{"compound": "AlCl3 surface species on a RuAl(100) slab with aluminum termination", "method": "rev-vdW-DF2", "minimum bond length from adsorbed-species aluminum to surface ruthenium [Å]": 2.47, "d_min(Al_ads-Al_surf) [Å]": 2.69, "minimum bond length from adsorbed-species chlorine to surface aluminum [Å]": 2.40, "d_max(Al-Cl) within the adsorbate [Å]": 2.31}
{"compound": "AlH3(NMe3) adsorbed on Ru(0001), with a full layer of H in fcc hollows", "system": "coverage 0.99 per nm², intact", "method": "r2SCAN+rVV10", "min. d(Al–Ru), adsorbate Al to surface Ru [Å]": 2.59, "min. d(H–Ru), adsorbate H to surface Ru [Å]": 1.66, "largest change in Al-H bond length on adsorption [Å]": 0.184, "largest change in Al-N bond length on adsorption [Å]": 0.080}